Computed values

Crystal  Case  Method  Remark  Calculated mean energy of the second-lowest minority-spin Mn d level in the gap (above the valence band edge) [eV]  Calculated bottom of the second-lowest minority-spin Mn d level in the gap (above the valence band edge) [eV]  Calculated top of the second-lowest minority-spin Mn d level in the gap (above the valence band edge) [eV]  Filling of the second-lowest minority-spin Mn d level in the gap [%]  Share on Mn of the second-lowest minority-spin Mn d level in the gap [%]
Mn-doped 3C-SiC (F-43m) with 3.12% of the C sites substituted (1.5×10²¹ cm⁻³)  periodic neutral dopants, r2SCAN lattice of the undoped material, dopant site symmetry m, SOC not included  LAK on r²SCAN geometries  not checked against measurements; another form is close in energy, and other methods may prefer it; the valence band edge is ill-defined  1.21  1.07  1.26  100  62